r²SCAN run on SrCaGa (Pnma) finished: unscreened Drude plasma energy = 3.81 eV, smallest eigenvalue of the unscreened plasma frequency tensor = 3.02 eV, lowest-energy plasmon = 10.07 eV, plasmonic FOM (−Re ε/Im ε) at 633 nm = 1.0, solar absorptance α_s (opaque) = 35 %, fraction of daylight transmitted by a 10-nm-thick film = 51 %
r²SCAN run on La₂Ni₄AgSi₃ (#115) finished: unscreened Drude plasma energy = 4.01 eV, smallest eigenvalue of the unscreened plasma frequency tensor = 2.84 eV, lowest-energy plasmon = 14.36 eV, solar absorptance α_s (opaque) = 43 %, fraction of daylight transmitted by a 10-nm-thick film = 29 %, spectral width of the hyperbolic regime = 0.00 eV